rhombohedral Co<sub>3</sub>RhS<sub>6</sub> (R-3) was studied in r2SCAN, where its Co 3d orbital occupancy per atom equals 7.7, its centroid of the occupied Co 3d PDOS (E<sub>VBM</sub> = 0) equals -1.84 eV, its Rh 4d orbital occupancy per atom equals 7.9, its centroid of the occupied Rh 4d PDOS (E<sub>VBM</sub> = 0) equals -2.91 eV, its S 3p orbital occupancy per atom equals 4.5 and its centroid of the occupied S 3p PDOS (E<sub>VBM</sub> = 0) equals -3.96 eV.
Ca5Ag2Au2 (Cmce) was studied in r2SCAN, where its Ag 4d orbital occupancy per atom equals 9.9, its centroid of the occupied Ag 4d PDOS (E<sub>F</sub> = 0) equals -5.09 eV, its Au 5d orbital occupancy per atom equals 9.9 and its centroid of the occupied Au 5d PDOS (E<sub>F</sub> = 0) equals -4.89 eV.